Computed values

| formula | case | theory | remark | NQCC C_Q for ¹⁷O [MHz] |
|---|---|---|---|---|
| low-density non-crystalline InGaZnO₄ (mass density 4.75 g/cm³) | O atom (bonded to 1 In, 1 Ga and 1 Zn; 3.09 Å from the defect) at an O vacancy (charge +2; the missing O was bonded to 1 In and 2 Zn; nearest metals In at 2.3 Å, Zn at 2.5 Å, Zn at 2.8 Å, Ga at 3.2 Å and Ga at 3.4 Å) | HSE06 on r2SCAN geometries | such values missed their lab check; a learned potential made the glass | 3.57 |